Simulation summary

[GAM] Cl₆HgK₂Mn (P1̄, #2), (110) surface, t_film = 3.6 Å (remark: not the ground state): net moment = 0.50 μB per atom